Crystal  Case  Method  Remark  q$_{IAO}$(Ge) in the ground state [e]
pseudomorphic Si0.5Ge0.5 on Si(001)  Ge atom (bonded to 2 Si at 2.41 Å and 2 Ge at 2.58 to 2.81 Å; 2.0 Å from the defect's centre; 2.1 Å into the Si0.5Ge0.5 from the interface) at a Ge vacancy (charge -1; spin moment 1 μB; 0.7 Å into the Si0.5Ge0.5 from the interface) in a stack  HSE06  one small model of the interface; includes a wider rearrangement of the stack; atoms move off their sites  -0.02